| crystal | space group | case | method | remark | result |
|---|---|---|---|---|---|
| GaAl5P3As3 | Pmm2, no. 25 | - | DFT-LDA | - | hole mass (harmonic mean over directions) 0.335 m_e |
| CdZn2S3 | I-4m2 | - | HSE03 | - | calculated smallest direct gap 2.634 eV |
| InGaAsBi | P-4m2 | - | DFT (r2SCAN) | - | density of states within about 0.2 eV of the Fermi level 0.038 states/eV per atom |
| TiTaW2Mo4 | P4/mmm, no. 123 | - | HISS | - | density of states within about 0.2 eV of the Fermi level 0.516 states/eV per atom |
| Mg2CoZn2Cu | C2/m, no. 12 | - | PET-OMat-S (machine-learned potential) | - | shear modulus (Hill average) 44.22 GPa; Young's modulus (Hill average) 113.2 GPa; highest zone-centre vibration of the computed cell 302.6 cm⁻¹; energy of mixing from Mg2CoZn3 and Mg2CoCu3 in the R-3m structure -19.59 meV/atom; Poisson's ratio (Hill average) 0.280; longitudinal speed of sound in a polycrystal 5.078 km/s |
| KSnH | Ama2, no. 40 | under biaxial strain of -1% in the (001) plane | DFT (r2SCAN) | - | energy relative to the unstrained cell 0.670 meV/atom; mean in-plane stress, positive in tension -0.388 GPa |
| Ba2SrIn | P4/mmm, no. 123 | - | HISS+SOC | without LO-TO splitting | highest zone-center phonon 88 cm-1 |
| Sc3Pd2Ru | P4/mmm, no. 123 | - | hybrid DFT (HSE06) | - | density of states within about 0.2 eV of the Fermi level 0.320 states/eV per atom; shear modulus (Hill average) 50.41 GPa; Young's modulus (Hill average) 133.7 GPa; elastic constant C11 205.6 GPa; elastic constant C12 98.24 GPa; elastic constant C13 95.86 GPa |